Simulation summary

K2NiF4-type Sr2CrO4
functional: PBE+U
static permittivity: 31